At the DFT (r2SCAN) level, In5BiSe4 (Immm) shows a Debye temperature Θ$_D$ from the average sound velocity of 190.3 K.

According to DFT (r2SCAN), AuPdV$_2$ (No. 123) has a Debye temperature Θ$_D$ from the average sound velocity of 385.9 K.

At the DFT (r2SCAN) level, Sn$_3$NiCu$_2$ (No. 65) shows a Debye temperature Θ$_D$ from the average sound velocity of 263.6 K.

At the DFT (r2SCAN) level, Ir$_3$V (No. 139) shows a Debye temperature Θ$_D$ from the average sound velocity of 457.2 K.